Computed values

| Formula | Case | Method | Remark | Final-state energy relative to the isolated neutral dangling bond and gas-phase HF [eV] | ΔE_rxn (separated reactants → separated products) [eV] |
|---|---|---|---|---|---|
| Si dangling bond back-bonded to three N atoms near the interface of Si₃N₄ on the polar faces of GaN | 5.1 Å into the amorphous Si3N4 from interface 2, the N face, (000-1), of GaN against Si3N4, total charge 0, reaction: Si• + HF → Si-F + H | RPBE | one path at one site in one model; not checked against measurements | 0.30 | -0.07 |